Computed values

Bi5Se8 in F-43m, P substituting for Se (4-fold site), 12.5% P / r2SCAN+rVV10 (remark: doubtful: the average over energy may be far from the value at the Fermi level itself, and can even change the other way) / density of states N(E) averaged over approximately EF ± 0.4 eV: 0.425 states/eV per atom
ruthenium lead boride Ru17PbB18 in R3m / HSE06 hybrid DFT / density of states N(E) averaged over approximately EF ± 0.4 eV: 0.234 states/eV per atom
layered perovskite Sr2RuO4 in I4/mmm, Re substituting for Ru, 1 in 5 / HISS (remark: doubtful: the cell isn't fully relaxed) / density of states N(E) averaged over approximately EF ± 0.4 eV: 0.024 states/eV per atom / spin polarization near the Fermi level: -99.89 % / net spin magnetization integrated over the cell: 9 Bohr magnetons / largest atomic spin magnetic moment: 1.151 Bohr magnetons
intermetallic Sc4AuGa3 in P4/mmm, neutral antisite scandium on the gallium sublattice (site 1 of 2), supercell size: 32 atoms / HSE06 hybrid DFT / density of states N(E) averaged over approximately EF ± 0.4 eV: 0.554 states/eV per atom
intermetallic YCu4Ga6 in P-6m2, germanium-on-gallium substitution (12-fold site), 1 out of 18 / MS0 / density of states N(E) averaged over approximately EF ± 0.4 eV: 0.310 states/eV per atom
intermetallic Ti4Fe3Pd in P4/mmm, neutral antisite titanium on the iron sublattice (site 2 of 3), supercell size: 32 atoms / GGA-PBEsol / density of states N(E) averaged over approximately EF ± 0.4 eV: 0.920 states/eV per atom / spin polarization near the Fermi level: 4.61 % / net spin magnetization integrated over the cell: 1.648 Bohr magnetons / largest atomic spin magnetic moment: 0.480 Bohr magnetons
intermetallic TaNi in P4/mmm, neutral boron interstitial defect, supercell size: 32 atoms / GGA-PBEsol / density of states N(E) averaged over approximately EF ± 0.4 eV: 0.869 states/eV per atom
PdAuSn4 in P4/mmm, Sb substituting for Sn, 1 in 16 / GGA-PBEsol / density of states N(E) averaged over approximately EF ± 0.4 eV: 0.452 states/eV per atom
intermetallic HfCo4Ag in F-43m / r2SCAN+rVV10 / density of states N(E) averaged over approximately EF ± 0.4 eV: 0.924 states/eV per atom / spin polarization near the Fermi level: -55.81 % / largest atomic spin magnetic moment: 1.762 Bohr magnetons
intermetallic Hf3Au2CuAl3 in P31m, neutral missing aluminum atom, supercell size: 27 atoms / r2SCAN meta-GGA / density of states N(E) averaged over approximately EF ± 0.4 eV: 0.411 states/eV per atom
potassium thallium gold telluride KTlAu2Te2 in P-3m1, neutral missing gold atom, supercell size: 24 atoms / HSE06 hybrid DFT / density of states N(E) averaged over approximately EF ± 0.4 eV: 0.155 states/eV per atom
MgCd5La8Ge2 in I4/mmm / r2SCAN meta-GGA / density of states N(E) averaged over approximately EF ± 0.4 eV: 0.894 states/eV per atom / energy of mixing ΔE_mix (reference states: Mg3La4Ge and Cd3La4Ge, both in space group P4/mmm): 1.745 meV/atom